With binary-encounter-Bethe (BEB) theory on G0W0 levels//ωB97X-D3(BJ), we obtain for gaseous SbO2Br (name: bromodioxoantimony) (remark: not checked against measurements) a Maxwell-averaged electron ionisation rate coefficient ⟨σv⟩ at Te = 2 eV of 1.8e-16 m³/s, a Maxwell-averaged electron ionisation rate coefficient ⟨σv⟩ at Te = 3 eV of 1.8e-15 m³/s, a Maxwell-averaged electron ionisation rate coefficient ⟨σv⟩ at Te = 5 eV of 1.3e-14 m³/s and a Maxwell-averaged electron ionisation rate coefficient ⟨σv⟩ at Te = 10 eV of 7.3e-14 m³/s.
Calculations on an O atom (neighbours Ga at 1.87 Å (which has 3 O), Ga at 1.94 Å (3 O), Zn at 2.21 Å (4 O), In at 2.34 Å (5 O); 2.79 Å from the defect) at an O vacancy holding one H (charge 0; as H on metal; the missing O was bonded to 1 In and 2 Ga; nearest metals Ga at 1.8 Å, Ga at 2.2 Å, In at 2.4 Å, In at 3.2 Å and In at 3.7 Å) in amorphous InGaZnO4 (cooled at 3 K/ps) with HSE06 on r2SCAN geometries (remark: not checked against measurements; a learned potential made the glass; it may ionize in a larger cell; this form is never the stable one in HSE06) yield a one-third of the trace of the ¹⁷O hyperfine tensor of -76.7 MHz, a smallest-magnitude ¹⁷O A-tensor principal component of -67.4 MHz, a ¹⁷O hyperfine tensor eigenvalue of second-largest magnitude of -68.1 MHz and a ¹⁷O HFC tensor principal value of greatest magnitude of -94.5 MHz.
Calculations on a Ga atom (bonded to 5 O; 3.50 Å from the defect) at an O vacancy (charge 0; the missing O was bonded to 2 Ga and 1 Zn; nearest metals Ga at 1.4 Å, Zn at 1.7 Å, Ga at 1.8 Å, Zn at 3.3 Å and Ga at 3.5 Å) in amorphous Ga-Zn-O with Ga:Zn = 2:1 with r²SCAN (remark: not checked against measurements; a learned potential made the glass; with the core hole its sign may differ) yield an initial-state Ga 1s binding energy relative to the average for gallium in the defect-free film of -0.10 eV and a defect-induced initial-state shift in the Ga 1s binding energy of the same atom of -0.07 eV.
With HSE06-D3(BJ)//r2SCAN+rVV10, we obtain for the reaction Hf(dmae)2* + Cl* + Hdmae(g) → Hf(dmae)3* + HCl(g) (dmae = 2-dimethylaminoethoxide) at a top Hf atom (originally bonded to 4 O and 3 Cl) on Cl-terminated m-HfO2(-111) (9.2 Cl nm⁻²) (1.31 nm² cell) (remark: not checked against measurements; includes the strain of a crowded layer; may include a rearrangement of the surface) a ΔE_rxn for the ligand-uptake step of 0.02 eV.
Calculations on an additional zinc atom in the amorphous La2Si2O7 matrix (Fermi level at mid-gap) with DD-PBE0 on r2SCAN geometries (remark: not checked against measurements; a learned potential made the glass) yield a preferred charge state of 2 e.
With PBEsol, we obtain for the band of the Mo-Cl stretch of Cl bonded to Mo (mixed with the W-O stretch of O bonded to Mo and W; one mode per cell) at the reacting site after the step MoO2Cl2 → MoO2Cl* + Cl* on clean (001) facet of m-WO3 (1.1 nm² cell) (remark: not checked against measurements; the product may have lower forms) a per-cell infrared absorption intensity for light polarized normal to the surface of 7.2 km/mol.
With PW6B95-D3(BJ)//ωB97X-D3(BJ), we obtain for the reactant complex of the gas-phase abstraction Mo(PhMe)2 + H → Mo(cyclo[C(CH2)CHCHCHCHCH])(PhMe) + H2 (doublet) (remark: not checked against measurements) an enthalpy minus the summed enthalpies of the isolated reactants, all at 298 K of -1.5 kJ mol⁻¹.
Calculations on a Ge vacancy near the interface between SiO2 and relaxed Si0.25Ge0.75(001) (2.1 Å into the Si0.25Ge0.75 from interface 2, at a site bonded to 2 Ge + 2 Si) with HSE06 (remark: one site in one model; this method missed its lab check) yield an A_iso(73Ge) of the atom with the highest spin population, q = +1 of -103.8 MHz.